Calculated properties

## hydrogen interstitial in melt-quenched amorphous InGaZnO4 (3 K/ps), 168-atom model no. 6, E_F = E_CBM, chemical potential from ½H2
HSE06 (relaxed in HSE06) results
remark: a learned potential made the glass; the activation energy is too high, to judge by measurements
lowest formation energy plus long-range migration barrier (charge +1): 0.40 eV